First-principles data

formula	space group	observed	functional	remark	B/G ratio	longitudinal speed of sound [km/s]	v_t [km/s]	mean sound speed [km/s]	Debye characteristic temperature [K]	κ_ph,min [W/(m·K)]
Cu2ZrSe3	P21/m	-	r2SCAN+rVV10	-	1.84	3.13	1.76	1.95	209	0.48
β-InSe	-	InSe (hexagonal): Debye temperature 190 K	r2SCAN+rVV10	-	1.85	2.97	1.66	1.85	178	0.37
RbGe3TaO9	P-6c2	-	r²SCAN	-	1.84	5.16	2.89	3.22	382	0.97
spinel Y2CdSe4	Fd-3m, No. 227	-	r2SCAN+rVV10	-	3.20	4.10	1.92	2.17	211	0.47
Y3Co7Al2	R-3m, No. 166	-	r²SCAN	metallic, and in good metals electrons carry most of the heat	2.34	5.23	2.73	3.05	367	0.97
Zr2Pd2In	P42/mnm, No. 136	-	r²SCAN	metallic, and in good metals electrons carry most of the heat	2.98	4.77	2.30	2.58	287	0.73
Sc2NiPtSb2	Pm, No. 6	-	r²SCAN	-	1.80	5.02	2.84	3.16	346	0.81
ZnSnWO6	P-31c, No. 163	-	r²SCAN	-	2.26	6.46	3.41	3.81	508	1.5
Fe15O16	P1, No. 1	-	r2SCAN+U	-	2.82	6.37	3.13	3.51	475	1.5
Ni2HfGe	Cmcm, No. 63	-	r²SCAN	metallic, and in good metals electrons carry most of the heat	2.49	5.03	2.57	2.88	356	0.97
Hf2CoCu3Al2	P3m1, No. 156	-	r²SCAN	metallic, and in good metals electrons carry most of the heat	1.76	5.23	2.98	3.31	401	1.0
HfZrAg3	P4/nmm	-	r²SCAN	metallic, and in good metals electrons carry most of the heat	2.55	4.28	2.17	2.43	271	0.67
MnFe3As4	Pm	-	r²SCAN	metallic, and in good metals electrons carry most of the heat	1.07	4.79	3.09	3.39	412	1.0
ordered Hf0.5Zr0.5CuGa	P-6m2, No. 187	-	r²SCAN	metallic, and in good metals electrons carry most of the heat	1.52	5.29	3.13	3.47	408	1.0
Ta3Ni4	I4/mmm, No. 139	-	r²SCAN	metallic, and in good metals electrons carry most of the heat	2.56	5.10	2.59	2.90	361	1.0
C3H9ClN2O2	P21, No. 4	-	r2SCAN+rVV10	-	3.27	4.32	2.01	2.27	324	1.1
CsSb2Se4	P-1, No. 2	-	r2SCAN+rVV10	-	1.78	2.68	1.52	1.68	160	0.32
YZnAl	P-6m2	-	r²SCAN	metallic, and in good metals electrons carry most of the heat	1.27	5.67	3.51	3.87	421	0.94
C6H6N9Na3O3	P-62c, No. 190	-	r2SCAN+rVV10	-	2.10	5.25	2.83	3.16	428	1.3
NaDySe2	R-3m, No. 166	-	r2SCAN+rVV10	-	1.48	3.87	2.31	2.55	260	0.55
Ti2NbTe6	C2/m, No. 12	-	r2SCAN+rVV10	metallic, and in good metals electrons carry most of the heat	1.80	2.89	1.64	1.82	178	0.37
Sc3RuRh2Al3	P-62m, No. 189	-	r²SCAN	metallic, and in good metals electrons carry most of the heat	4.36	5.35	2.24	2.54	295	0.84
Cu5Sb	Cmmm	-	r²SCAN	metallic, and in good metals electrons carry most of the heat	3.13	4.52	2.14	2.41	302	0.87
BaGa4Sb2O12	I4/m, No. 87	-	r²SCAN	-	4.12	5.70	2.44	2.76	358	1.1